{"formula": "GaAs(110) with one OH adsorbed at each top-layer Ga site and one H at each top-layer As site", "case": "surface O atom (bonded to Ga, and to Si of the adsorbate; 0.1 Å below the adsorbate-free surface's top heavy atom) beside the adsorbed product of the step O-H* + SiMe3(NMe2) → O-SiMe3* + HNMe2, adsorbed at an areal density of 0.74/nm²", "xc": "r²SCAN ΔSCF on r²SCAN+rVV10 geometries", "remark": "its lab check passed, but had no case like this; the surface is metastable, as it has a lower form; the product may have lower forms", "O 1s XPS binding energy referred to the vacuum level of the surface before adsorption and calibrated to a single measured peak [eV]": 534.96}
{"formula": "ZnInGaO4", "sg": "R3m", "case": "Pb on Zn's site", "xc": "DD-RSH-CAM", "minimum Pb–O interatomic distance in charge state +2 [angstrom]": 2.04, "displacement of Pb from the lattice site in charge state +2 [angstrom]": 0.03, "minimum Pb–O interatomic distance in charge state +1 [angstrom]": 2.15, "displacement of Pb from the lattice site in charge state +1 [angstrom]": 0.04, "minimum Pb–O interatomic distance in charge state 0 [angstrom]": 2.26, "displacement of Pb from the lattice site in charge state 0 [angstrom]": 0.12}
{"formula": "α-cristobalite SiO2(101) surface with 4.9 single silanols/nm²", "case": "etch step (*O)3Sn(OH) + HF(g) → (*O)3SnF + H2O(g) (HF replacing OH; Sn in place of the reacting Si atom), cell area 1.63 nm²", "xc": "HSE06-D3(BJ)//r²SCAN+rVV10 with a CCSD(T) cluster correction", "remark": "r2SCAN+rVV10 missed its lab check on barriers; a higher saddle may lie on the way; the saddle covers only a later part of the step", "forward barrier from the starting geometry of the path [eV]": 0.22, "relative TS energy (separated reactants = 0) [eV]": -0.64, "largest forward energy span between any two states of the reaction profile, including desorption [eV]": 0.78}
{"formula": "gaseous CdH", "case": "name: cadmium monohydride", "xc": "binary-encounter-Bethe (BEB) theory on Hartree-Fock orbitals with an ωB97M-V threshold", "remark": "not checked against measurements", "peak electron-impact total ionization cross section (TICS) [Å²]": 5.12, "electron energy at the peak of the ionisation cross section [eV]": 65}